Simulation summary

Task: estimate the r²SCAN+D3(BJ)-ATM result for the Ta_Mo defect in scheelite-type SrMoO₄ [I4₁/a] (substituted fraction x = 1/4).
Answer: substitution energy 0.18 eV

Q: What does HSE06 hybrid DFT give for the Hf_Co defect in C15 TiCo₂ (substituted fraction x = 1/16)?
A: The substitution energy is -0.05 eV.

Task: estimate the r2SCAN meta-GGA result for the Si_Sb defect (site 5 of 5) in In₂Al₆As₃Sb₅ [R3m] (substituted fraction x = 1/15).
Answer: substitution energy 1.24 eV

Task: estimate the GGA-PBEsol result for Cd substituting for Ga in Ir2ZnGa [Fm-3m] (1 in 8).
Answer: substitution energy 1.96 eV

Q: What does DFT-LDA give for the Bi_Sn defect (site 2 of 2) in SnGeO₄ [Pmmm] (substituted fraction x = 1/6) (remark: doubtful: it includes the strain energy of another functional's geometry)?
A: The substitution energy is 4.17 eV.

Q: What does r2SCAN meta-GGA give for the As_Se defect (site 1 of 3) in Rb₂Sb₂SSe₃ [P1] (substituted fraction x = 1/12)?
A: The substitution energy is 1.83 eV.

Task: estimate the r²SCAN+D3(BJ) result for Na substituting for Ti in ZrTiTe4 [P2/m] (1 in 4).
Answer: substitution energy 2.04 eV

Task: estimate the r²SCAN+rVV10 result for Ni substituting for Ga in wurtzite GaP [P63mc] (1 in 18) (remark: doubtful).
Answer: substitution energy 1.75 eV

Task: estimate the DFT-LDA result for the Al_Sn defect (site 2 of 2) in zirconium niobium tin sulfide (ZrNbSn₂S₈) [Pm] (substituted fraction x = 1/8) (remark: doubtful: it includes the strain energy of another functional's geometry).
Answer: substitution energy -1.43 eV

Q: What does HSE06 hybrid DFT give for the F_O defect (2-fold site) in RbIO₃ [Pmn2₁] (substituted fraction x = 1/24)?
A: The substitution energy is -0.67 eV.

Q: What does GGA-PBEsol give for Sn substituting for As (site 1 of 4) in In5AlN2As4 [P3m1] (1 in 12)?
A: The substitution energy is 1.26 eV.

Q: What does TM give for the Cd_Sb defect in hafnium palladium antimonide (HfPdSb) [Pnma] (substituted fraction x = 1/8) (remark: doubtful: it includes the strain energy of another functional's geometry)?
A: The substitution energy is 1.18 eV.

Q: What does N12 give for the Pd_Au defect in NiAu₂ intermetallic [I4/mmm] (substituted fraction x = 1/18) (remark: doubtful: it includes the strain energy of another functional's geometry)?
A: The substitution energy is -0.02 eV.

Task: estimate the r²SCAN+D3(BJ)-ATM result for the Sr_Ta defect in rhombohedral double perovskite Ba₂BiTaO₆ (substituted fraction x = 1/4).
Answer: substitution energy 6.52 eV

Q: What does HSE06 hybrid DFT give for As substituting for P (site 6 of 6) in InGa2P3 [Pm] (1 in 12) (remark: doubtful: it includes the strain energy of another functional's geometry)?
A: The substitution energy is 0.13 eV.

Q: What does r²SCAN+SOC give for the Ta_Y defect in yttrium palladium phosphide (Y₂Pd₆P₃) [P31m] (substituted fraction x = 1/6) (remark: doubtful: it includes the strain energy of another functional's geometry)?
A: The substitution energy is 3.70 eV.

Q: What does DFT-LDA give for the Si_B defect in In₂AlBSb₄ [Pmm2] (substituted fraction x = 1/4) (remark: doubtful: it includes the strain energy of another functional's geometry)?
A: The substitution energy is -1.11 eV.

Q: What does r²SCAN+SOC give for Ta substituting for Zr in Zr3Zn3N [Fd-3m] (1 in 12) (remark: doubtful: it includes the strain energy of another functional's geometry)?
A: The substitution energy is 0.87 eV.

Task: estimate the PET-MAD-S 1.6 (machine-learned potential) result for the F_C defect in hafnium ruthenium carbide (HfRu₃C) [Pm-3m] (substituted fraction x = 1/8).
Answer: substitution energy 1.02 eV

Q: What does r²SCAN+rVV10 give for the Se_P defect in wurtzite-derived Zn₂PN₃ (substituted fraction x = 1/6)?
A: The substitution energy is 6.19 eV.

Task: estimate the GGA-PBEsol result for Nb substituting for V (14-fold site) in V8W [I4/mmm] (1 in 24).
Answer: substitution energy 0.23 eV

Task: estimate the r2SCAN meta-GGA result for Zn substituting for Ga in Nb2GaC MAX phase [P63/mmc] (1 in 8).
Answer: substitution energy 0.59 eV

Task: estimate the MACE-MPA-0 (machine-learned potential) result for the Bi_Ti defect (site 2 of 2) in D024 TiPt₃ [P6₃/mmc] (substituted fraction x = 1/12).
Answer: substitution energy 3.39 eV

Task: estimate the r²SCAN+rVV10 result for the Mn_Ni defect (site 1 of 2) in cesium nickel fluoride (CsNiF₃) [R3m] (substituted fraction x = 1/6) (remark: doubtful: it includes the strain energy of another functional's geometry).
Answer: substitution energy -1.66 eV

Task: estimate the r2SCAN meta-GGA result for the Zr_Hf defect in Mg₂Hf₂Pt₃ intermetallic [R-3m] (substituted fraction x = 1/8).
Answer: substitution energy 0.07 eV

Task: estimate the rVV10 result for Cu substituting for Li (site 1 of 2) in Li3HTeO4 [P21/m] (1 in 12).
Answer: substitution energy 3.33 eV

Task: estimate the GGA-PBEsol result for the Sr_Ti defect in Heusler TiCo₂Al [Fm-3m] (substituted fraction x = 1/8).
Answer: substitution energy 4.64 eV

Task: estimate the r2SCAN meta-GGA result for the Sb_Ir defect in iridium nitride (IrN₂) [P2₁/c] (substituted fraction x = 1/16) (remark: doubtful).
Answer: substitution energy 1.89 eV

Task: estimate the HSE06 hybrid DFT result for the Ag_Sc defect in wolframite-type ScTaO₄ (substituted fraction x = 1/4).
Answer: substitution energy 11.43 eV

Q: What does MACE-MPA-0+D3(BJ) (machine-learned potential) give for the B_Se defect (site 2 of 2) in ε-InSe (substituted fraction x = 1/16)?
A: The substitution energy is 4.28 eV.

Task: estimate the MS-B86bl result for Bi substituting for Ta in Sr3Ta2O7 [I4/mmm] (1 in 4) (remark: doubtful: it includes the strain energy of another functional's geometry).
Answer: substitution energy 3.98 eV

Task: estimate the r²SCAN+D3(BJ) result for Zn substituting for Ga in TlGaF6 [R-3] (1 in 4).
Answer: substitution energy 4.45 eV